Calculated properties

| crystal | space group | case | method | remark | result |
|---|---|---|---|---|---|
| gas-phase dissociative ionization e⁻ + SiMe2(OH)2 → SiMe2(OH)⁺ + OH + 2 e⁻ | - | - | B2GP-PLYP-D3(BJ)//ωB97X-D3(BJ) | not checked against measurements | thermochemical threshold at 0 K 11.81 eV |
| vapor-phase ligand metathesis of SiF$_{4}$ with Al(C$_{2}$H$_{5}$)$_{3}$ giving SiF$_{3}$CH$_{2}$CH$_{3}$ and Al(C$_{2}$H$_{5}$)$_{2}$F | - | - | PW6B95-D3(BJ)//ωB97X-D3(BJ) | not checked against measurements | activation enthalpy ΔH‡ at 298 K for the singlet pathway from isolated reactants 19.2 kJ/mol |
| gas-phase electron-impact dissociative ionization CH$_{2}$I + e⁻ → I⁺ + CH$_{2}$ + 2e⁻ | - | - | PBE0-D3(BJ)//ωB97X-D3(BJ) | not checked against measurements | thermochemical threshold at 0 K 13.22 eV |
| H-terminated 4H-SiC(0001) with bilayer steps | - | reaction H* → H(g) (desorption of a radical) at a surface C atom at a step's edge, cell cross-section 2.62 nm² parallel to the surface | r2SCAN+rVV10 | - | length of the C-H bond before it breaks 1.10 Å |
| net ALD reaction Mo(PF$_{3}$)$_{6}$(g) + 2 SiH$_{3}$CH$_{3}$(g) → MoSi$_{2}$(s) + 2 CH$_{4}$(g) + 2 H$_{2}$(g) + 6 PF$_{3}$(g) | - | - | ωB97M-V with measured sublimation enthalpies and rev-vdW-DF2's formation energy of the solid | this method missed its lab check | ΔH(298 K) of reaction 0.15 eV |
| interstitial O at the metastable form of the Σ5 (310)[001] symmetric tilt grain boundary in θ-CuAl2 | - | one solute atom per 0.91 nm² | RPBE | not checked against measurements; a lower structure may exist | E$_{seg}$ at the most stable site, relative to a bulk CuAl$_{2}$ interstitial site (negative = bound) -0.29 eV |
| cubic carbon | Fd$\bar{3}$m, cubic | Co interstitial migration, path: the lowest for long-range travel, charge 0 | HSE06 | a rival form or path lies close; the same calculation in r2SCAN missed its lab check | lowest principal value of the migration dipole tensor, P$_{saddle}$ − ⟨P$_{ground}$⟩ with the ground state averaged over its orientations (positive when it dilates the lattice) -26.1 eV; ΔP$_{2}$ (ΔP$_{1}$ ≤ ΔP$_{2}$ ≤ ΔP$_{3}$), principal values of the saddle-point elastic dipole minus the orientation-averaged ground-state dipole, positive = expansive -3.6 eV; maximum eigenvalue of the elastic dipole difference P$_{saddle}$ − ⟨P$_{gs}$⟩, with ⟨ ⟩ the average over orientations (positive = expansive) 23.5 eV |
| perovskite BaTiO$_{3}$ with 1 Mg and 2 Ta both substituting for Ti per 8 formula units | - | lowest-energy configuration found, zero stress, space group Cm, pseudocubic axes with a ≤ b ≤ c | LDA | the same calculation in r2SCAN+rVV10 missed its lab check; the cell is polar, so this may be a frozen ferroelectric's response | soft phonon frequency for polarization along a 136 cm-1; soft phonon frequency for polarization along b 136 cm-1; wavenumber of the soft transverse optical phonon polarised along c 122 cm-1; relative contribution of the soft mode to the lattice dielectric constant along a 0.13; fraction of the b-axis ionic permittivity due to the soft mode 0.13; ratio of the soft-mode dielectric strength to the ionic permittivity along c 0.33 |